Computed values

According to GGA-PBEsol, hexagonal CaCdOS (#186) has a hole mass (harmonic mean over directions) of 0.500 m_e, a shear modulus (Hill average) of 29.51 GPa, a Young's modulus (Hill average) of 77.72 GPa, an elastic constant C11 of 113.0 GPa and an elastic constant C12 of 51.71 GPa.

According to PET-OMat-S (machine-learned potential), LaYAuPd (F-43m) has a bulk modulus of 75 GPa.

According to BLYP, tetragonal CaHgF4 (#123) has a mean electron mass of 0.51 m_e.

At the r2SCAN-L level, Au2BrI (P-421m) (+0.5% uniaxial strain along [110]) shows a computed band gap of 1.79 eV.

According to GGA-PBEsol, ScGaAl3As5 (Imm2) (remark: without LO-TO splitting) has a top optical phonon of 378 cm-1.

At the vdW-DF-C09 level, InSbO3 (R3m) shows an energy of formation of -1.42 eV/atom.

According to GW (G₀W₀@PBEsol), monoclinic Pb2Zn3CdO6 (#5) has a computed smallest direct gap of 2.324 eV.

At the GGA-PBEsol level, monoclinic Mg2CdTeSe2 (#4) shows a bulk modulus of 45 GPa.